Computed values

Cd4ZnS4Se in R3m, #160
functional: PET-MAD-S 1.6 (machine-learned potential)
elastic constant C44: 14.39 GPa
Poisson's ratio (Hill average): 0.370
longitudinal speed of sound in a polycrystal: 4.139 km/s
transverse speed of sound in a polycrystal: 1.881 km/s
elastic Debye temperature: 216.5 K

Co2ZnSi(110) in P4/mmm, #123, 15.2 Å film
functional: optPBE-vdW
work function: 5.01 eV

Ca3Pt4Zn7 in P-1, #2, Cd(Zn) (next to 3 Pt and 5 Zn), 1 in 14
functional: rev-vdW-DF2
density of states within about 0.4 eV of the Fermi level: 0.380 states/eV per atom

Ba2Sr7, thin (10-11)-oriented layer, about 10 Å thick ({811} on the underlying cubic axes)
functional: PBEsol
work function: 2.50 eV

K2BaThS4 in P2/m, #10, Br(S) (next to 2 Ba, 3 K and 1 Th), 1 in 16
functional: r2SCAN
lattice constant a: 7.716 Å
lattice constant b: 4.318 Å
lattice constant c: 7.764 Å
mean distance from the doped site to its 6 nearest neighbours: 3.271 Å
change in volume per atom: 0.187 %

Zr2Pd9Ge in P4/mmm, Nb substituting for Zr, 1 in 4
functional: PBEsol
remark: doubtful: the average over energy may be far from the value at the Fermi level itself, and can even change the other way
density of states within about 0.4 eV of the Fermi level: 0.348 states/eV per atom

GeSe2 in P41212, #92
functional: PBEsol
formation energy: -0.17 eV/atom
experiment: GeSe2 (phase not stated): formation enthalpy -93.2 kJ/mol (single crystal, 298.15 K, mean of two discrepant calorimetric methods, uncertainty 12 kJ/mol, fluorine combustion)

Nb5As4 in I4/m, #87, Sc(Nb) (12-fold site), 1 in 15
functional: PET-MAD-S 1.6 (machine-learned potential)
substitution energy: 0.15 eV

Nb6FeAs2 in P-62m, #189
functional: PBEsol+DMFT
largest lasting moment of a d shell in the paramagnet: 0.201 μB
largest instantaneous moment of a d shell: 1.785 μB
mass enhancement of the quasiparticles: 1.148

Hf2CrN3(001) in Immm, #71, 13.8 Å film
functional: HSE06
theoretical band gap: 0.00 eV

VMoSi(10-10) in P-62m, #189, 11.5 Å film
functional: r²SCAN+SOC
work function: 4.59 eV

Ti4RhPd in P4/mmm, #123, Rh(Ti)^× (next to 4 Pd, 1 Rh and 9 Ti), 54-atom cell
functional: mBEEF
density of states within about 0.4 eV of the Fermi level: 0.696 states/eV per atom

Nb4GaC2P(11-20) in P-6m2, #187, 8.0 Å film
functional: optB88-vdW
remark: doubtful: it includes the strain energy of another functional's geometry
surface energy: 2.68 J/m2

VMn5Ga4(110) in P4/mmm, #123, 8.0 Å film
functional: r2SCAN
remark: doubtful
work function: 4.72 eV

FeSi2 in P4/mmm, (001) surface, 5.1 Å film
functional: PBEsol+DMFT
largest lasting moment of a d shell in the paramagnet: 0.096 μB
largest instantaneous moment of a d shell: 1.607 μB
mass enhancement of the quasiparticles: 1.123

beta-MoB in Cmcm, #63, Au(Mo), 7.14% Au
functional: HSE06
density of states within about 0.4 eV of the Fermi level: 0.325 states/eV per atom

pyrite-type SiN2, Se(N), 1 in 16
functional: HSE06
lattice constant a: 4.548 Å
mean distance from the doped site to its nearest neighbour: 1.968 Å
change in volume per atom: 8.953 %

MgPSe3, Si(P) in a sheet, 7.14% Si
functional: HSE03
theoretical widest gap near the Fermi level: 2.709 eV
net spin moment of the cell: 1 μB
largest spin moment on one atom: 0.101 μB

NbW2MoS8 in P1, Bi substituting for W (site 1 of 2), 1 in 6
functional: HSE06+D3(BJ)
remark: doubtful: it includes the strain energy of another functional's geometry
substitution energy: 5.19 eV

LuAu3(100) in Pmmn, #59, 4.9 Å film
functional: PBEsol
work function: 4.46 eV

WPt6Zn in P4/mmm, #123, v(Zn)^×, 32-atom cell
functional: r2SCAN
density of states within about 0.4 eV of the Fermi level: 0.565 states/eV per atom

Ca2HfO4 in Pbam, #55, Bi(Hf), 1 in 4
functional: AM05
remark: doubtful: it includes the strain energy of another functional's geometry
substitution energy: 8.26 eV

HfSnO4 in Pmn21
functional: HSE06
theoretical widest gap near the Fermi level: 4.057 eV
theoretical gap between filled and empty levels: 4.057 eV

In2GaAlTe4 in I-42m, neutral Te-on-Ga antisite, 32-atom cell, from the pure elements
functional: PBEsol
formation energy: 2.16 eV